Computed values

Calculations on Cr on Al's site in wurtzite AlN (P63mc) (charge 0, spin 3/2, about Cs symmetry, nucleus: Al with 4 N at 1.88 to 1.90 Å, 3.03 Å from the atom with the most spin, mean of 2 alike) with r2SCAN on HSE06 geometries yield a ²⁷Al quadrupolar coupling constant of 1.92 MHz and a local spin population from Voronoi analysis of 0.004 electrons.

Calculations on a Ca–vacancy defect pair (Ca_Al–V_Al) in α-Al₂O₃ (charge -3, spin 1/2, about C1 symmetry, nucleus: Al with 6 O at 1.83 to 1.97 Å, part of the defect, 3.7 Å from the atom with the most spin) with HSE06 yield a ²⁷Al quadrupolar coupling constant of -6.87 MHz, an asymmetry of the EFG tensor of 0.78 and a local spin population from Voronoi analysis of 0.000 electrons.